At the DFT-r2SCAN level, HgMoO4 [C2/c] shows a nearest neighbours (Mo–O) of 1.72 Å and a nearest neighbours (Hg–O) of 2.04 Å.
According to DFT-r2SCAN, GdPdSb$_2$ [P4/nmm, #129] has a nearest neighbours (Pd–Sb) of 2.69 Å, a nearest neighbours (Sb–Sb) of 3.13 Å and a nearest neighbours (Gd–Sb) of 3.26 Å.
At the DFT-r2SCAN level, B$_2$F$_2$O$_3$Pb [P31m, #157] shows a nearest neighbours (B–F) of 1.46 Å, a nearest neighbours (B–O) of 1.46 Å and a nearest neighbours (Pb–O) of 2.41 Å.
At the r2SCAN+U level, CrO$_4$Tm [I4$_1$22, #98] shows a nearest neighbours (Cr–O) of 1.69 Å and a nearest neighbours (Tm–O) of 2.26 Å.